DFT (PBEsol) run on saturated AlN(10-10) with one Al–NH2 bond per topmost Al and one N–H bond per topmost N, band of the Al-N stretch of NH2 bonded to Al (the higher in wavenumber of 2 such; one mode per cell) at the reacting site before the step N-H* + MoO2Cl2 → N-MoO2Cl* + HCl, in-plane cell area of 0.9 nm² finished: average length of the bonds undergoing the stretching vibration = 1.843 angstrom
ωB97M-V/SMD//B3LYP-D4 with no outer waters run on the aqueous conversion of [MoO3(C6H5O)(OH)]²⁻ (distorted trigonal bipyramidal, singlet, ligand bound by 1 phenolic O) to [MoO3(C6H5O)(OH)]²⁻ (trigonal bipyramidal, singlet, ligand bound by 1 phenolic O), ligand, in any protonation state: phenolate (remark: not checked against measurements) finished: standard Gibbs energy difference (products − reactants) at 25 °C = 13.4 kJ mol⁻¹
DFT (r2SCAN) run on Co substituting for Si at the Σ5 (210)[001] symmetric tilt grain boundary in fluorite NiSi2, solute swapped for a Si atom 2.3 Å from the plane of the boundary, one per 1.30 nm² of boundary area (remark: not checked against measurements) finished: ΔE_seg from a substitutional site in bulk NiSi2 (negative = attractive) = -0.19 eV
DFT (r2SCAN) run on amorphous indium zinc oxide with an atomic In:Zn ratio of 1:3, O atom (bonded to 2 In and 2 Zn at 1.96 to 2.26 Å), defect-free, melt-quenched sample 5 (remark: such values missed their lab check; a learned potential made the glass; the sign means little, as η is near 1) finished: ¹⁷O QCC (C_Q) = -2.71 MHz, quadrupole asymmetry parameter η = 0.98
DD-r2SCAN run on wurtzite ZnO (space group P63mc), Li on Zn's site next to S on O's site, in its lowest form at each charge (remark: not checked against measurements) finished: relaxation volume for q = +1, EF at the VBM = 10.8 Å³, relaxation volume for q = +1, EF at the CBM = 13.3 Å³, formation energy shift per percent of tensile biaxial (001) strain, q = +1, at EF = EV = -147 meV/%, strain derivative of the defect formation energy for uniaxial stress along [100] (tensile strain positive), charge state +1, EF at the VBM, minimum over defect orientations = -48 meV/%, max ∂E_form/∂ε for [100] uniaxial stress, tension positive, maximum taken over orientations, charge state q = +1, εF = VBM = -36 meV/%
r2SCAN+rVV10 run on GeSe with an amorphous structure, reaction Ge-Ge + HCl → Ge-Cl + H-Ge of one molecule with one Ge-Ge bond, at one 2.59 Å bond picked for a low product, with the attacked Ge bonded to 2 Se and 1 Ge, and the leaving Ge to 3 Se and 1 Ge at angles of 107°, 116° and 122° to the bond, before the molecule comes (remark: a learned potential made the glass) finished: partial charge of the attacked germanium from Bader analysis = 0.52 e, q_Bader(leaving Ge) = 0.66 e
hybrid DFT (HSE06) run on tetragonal zirconium orthosilicate (space group No. 141), N–Y defect pair (N_O–Y_Zr), charge 0, spin 1, about Cs symmetry, nucleus: O with 1 Si at 1.62 Å, 1 Zr at 2.20 Å and 1 Y at 2.27 Å, 2.7 Å from the atom with the most spin finished: p-projected spin magnetization within the atom's PAW sphere = 0.015 electrons
RPBE on rescaled rev-vdW-DF2 geometries run on outward diffusion of O at the Rh(111) surface, the most weakly bound atom of an adsorbed layer of 14.2 O atoms/nm² (8 per cell), with the others left on the surface, from its most stable site 2.15 to 4.3 Å deep to that up to 2.15 Å deep (remark: not checked against measurements) finished: effective barrier for the overall process, ZPE not included = 1.11 eV
DFT (r2SCAN) run on amorphous In-Ga-Zn-O (In:Ga:Zn = 5:1:3), In atom (bonded to 6 O; 3.64 Å from the defect) at an O vacancy with one H 3.7 Å away (charge +1; as H on metal; the missing O was bonded to 3 In and 1 Zn; the metals nearest to the vacant site are Zn at 1.6 Å, In at 2.1 Å, In at 2.6 Å, Zn at 3.0 Å and In at 3.0 Å) (remark: not checked against measurements; a learned potential made the glass; without the cell's charged background, about 0.2 eV higher per unit of positive charge; with the core hole its sign may differ) finished: In 1s binding energy shift without final-state effects, relative to the In average in the defect-free film = 0.09 eV, initial-state indium 1s core-electron binding energy minus that of the same atom without the defect = -0.02 eV
optB88-vdW//rev-vdW-DF2 run on MoOCl4* → MoOCl3* + Cl* on O-precovered, Si-terminated Mo3Si(110) (14.8 O/nm²), in-plane cell area 1.35 nm² (remark: the same calculation in rev-vdW-DF2 missed its lab check on clean surfaces' barriers; the layer has a lower arrangement that the search missed; the surface itself rearranges; the layer rearranges into a higher form than its reference, and a lower one may exist; it binds differently on the clean surface) finished: change in apparent activation energy relative to the clean surface, both measured from the gas phase = 3.27 eV
DFT (r2SCAN) run on amorphous InGaZnO4 cooled from the melt at 270 K/ps, O atom (bonded to 2 In, 1 Ga and 1 Zn; to 1 In, 1 Ga and 1 Zn without the defect; 3.67 Å from the defect) at an O vacancy with one H 3.5 Å away (charge -1; as H on metal; the missing O was bonded to 1 In and 3 Zn; the metals nearest to the vacant site are In at 1.6 Å, In at 1.8 Å, Zn at 2.0 Å, Zn at 3.6 Å and In at 3.9 Å) (remark: not checked against measurements; a learned potential made the glass; metals trap two of the electrons, and in HSE06 such forms are almost never as stable as charge +1; includes a lasting rearrangement of the glass; without the cell's charged background, about 0.2 eV higher per unit of positive charge; with the core hole its sign may differ) finished: O 1s binding energy shift without final-state effects, relative to the O average in the defect-free film = 0.55 eV, initial-state oxygen 1s core-electron binding energy minus that of the same atom without the defect = 0.52 eV
HSE06 on r2SCAN geometries run on cubic aluminium antimonide (space group No. 216), Te_Sb substitutional defect at a 30° Shockley partial with Sb core, Burgers vector 1/6⟨112⟩, line along ⟨110⟩, glide plane (111), core structure: glide set, with its core atoms paired along the line, one defect per 17.5 Å of line (remark: not checked against measurements) finished: lowest-formation-energy charge state in the dislocation core, EF at midgap = -1 e, ground-state charge of the defect in bulk material away from the dislocation, EF at the middle of the band gap = 1 e
r2SCAN+rVV10 run on tetragonal (P42/nmc) HfO2 with Sc on 6.25% of the cation sites and H on 3.12% of the anion sites, stress-free, one quasi-random Hf30Sc2O62H2 cell (remark: the cell is held, and may deform if free) finished: average transverse effective charge Z*T of Sc = 3.87 e, average transverse effective charge Z*T of Hf = 5.24 e, average transverse effective charge Z*T of O = -2.63 e, average transverse effective charge Z*T of H = -0.95 e
r2SCAN + T-matrix and Boltzmann transport run on ZnTe (space group F-43m), Si on Te's site, charge -2, no free-carrier scattering, 1e20 defects/cm³ (remark: this method missed its lab check on dopants that give free carriers; the defect's scattering is probably a little low; the change in the bonds probably reaches beyond the atoms calculated) finished: κ_lat(200 K) = 20.2 W/m·K, κ_lat(400 K) = 10.4 W/m·K, κ_lat(600 K) = 6.71 W/m·K
HSE06 ΔSCF on r2SCAN geometries run on wurtzite gallium(III) nitride, Be–S defect pair (Be_Ga–S_N), charge 0, atom: Ga with 3 N at 1.91 to 1.92 Å and 1 S at 2.24 Å, 2.2 Å from the defect (remark: such values missed their lab check, which had only other elements) finished: ΔBE(Ga 2p) vs. defect-free bulk = 0.29 eV
optB88-vdW//rev-vdW-DF2 run on reaction Hf(MeCp)(NH)* → Hf(NH)* + (MeCp)* on Hf/N-terminated HfN(100) (remark: this method puts whole depositions too far uphill) finished: reaction energy relative to isolated adsorbed species, without coadsorbate interactions = 1.02 eV